DFT (r2SCAN) predicts that CaPt2GaSn (No. 129) has an average atomic basin volume of calcium from Bader analysis of 14.2 Å^3, an average atomic basin volume of platinum from Bader analysis of 26.1 Å^3, an average atomic basin volume of gallium from Bader analysis of 14.9 Å^3 and an average atomic basin volume of tin from Bader analysis of 21.0 Å^3.
r2SCAN+U gives CaCu3MnRu3O12 (No. 148) an average atomic basin volume of calcium from Bader analysis of 11.0 Å^3, an average atomic basin volume of copper from Bader analysis of 9.5 Å^3, an average atomic basin volume of manganese from Bader analysis of 7.8 Å^3, an average atomic basin volume of ruthenium from Bader analysis of 10.2 Å^3 and an average atomic basin volume of oxygen from Bader analysis of 10.6 Å^3.
r2SCAN+rVV10 gives Ba2S (P4/nmm) an average atomic basin volume of barium from Bader analysis of 46.3 Å^3 and an average atomic basin volume of sulfur from Bader analysis of 37.5 Å^3.
DFT (r2SCAN) gives CeCo4B4-type YRh4B4 an average atomic basin volume of yttrium from Bader analysis of 13.3 Å^3, an average atomic basin volume of rhodium from Bader analysis of 14.9 Å^3 and an average atomic basin volume of boron from Bader analysis of 7.9 Å^3.